Simulation summary

r²SCAN run on low-density amorphous InGaZnO4 (5.53 g/cm³), O atom (bonded to 1 In and 2 Ga; 3.06 Å from the defect) at an O vacancy (charge +2; the missing O was bonded to 1 Ga and 2 Zn; nearest metals Zn at 2.3 Å, Ga at 2.3 Å, Ga at 3.0 Å, Zn at 3.2 Å and Ga at 3.8 Å) (remark: not checked against measurements; a learned potential made the glass; includes a lasting rearrangement of the glass; without the cell's charged background, about 0.2 eV higher per unit of positive charge; with the core hole its sign may differ) finished: initial-state oxygen 1s core-electron binding energy minus its mean value in the film without defects = 0.12 eV, change in the atom's initial-state O 1s binding energy on introducing the defect = 0.21 eV